With LAK on r²SCAN geometries, we obtain for a Ga atom (bonded to 5 O; 3.72 Å from the defect) at an O vacancy (charge +2; the missing O was bonded to 3 In and 1 Ga; nearest metals In at 2.0 Å, In at 2.0 Å, Ga at 2.2 Å, In at 2.6 Å and Ga at 3.7 Å) in amorphous In-Ga oxide (In:Ga = 3:1) (remark: such values missed their lab check; a learned potential made the glass) a quadrupole coupling C_Q of ⁷¹Ga of 5.3 MHz.